Computed values

compound	space group	theory	Ba 5p PDOS per atom integrated over occupied states	band center ε_5p − E_F of occupied Ba states [eV]	Pt 5d PDOS per atom integrated over occupied states	band center ε_5d − E_F of occupied Pt states [eV]	Ga 4s PDOS per atom integrated over occupied states	band center ε_4s − E_F of occupied Ga states [eV]
Ba₃Pt₂Ga₂	Immm, orthorhombic	DFT-r2SCAN	6.0	-13.96	9.3	-2.93	1.4	-6.18